LuIrAl (P-62m) | r2SCAN meta-GGA | elastic constant C33: 181.1 GPa | elastic constant C44: 56.06 GPa | Poisson's ratio (Hill average): 0.363 | longitudinal speed of sound in a polycrystal: 4.035 km/s | transverse speed of sound in a polycrystal: 1.872 km/s | elastic Debye temperature: 238.4 K